First-principles data

O vacancy with 2 added H atoms near the monoclinic HfO$_{2}$(001)/amorphous SiO$_{2}$ interface, 0.7 Å into the monoclinic HfO2 from interface 1 | r2SCAN (remark: one site in one model; the same calculation in HSE06 missed its lab check) | defect level (+2/0) measured from the valence band edge of monoclinic HfO$_{2}$: 2.87 eV